| Compound | Space group | Method | Formation enthalpy [eV per atom] |
|---|---|---|---|
| ordered InSb0.125As0.875 | F-43m, no. 216 | r2SCAN+rVV10 | -0.33 |
| ordered CuGa0.5Al0.5S2 | I-4, no. 82 | r2SCAN | -0.84 |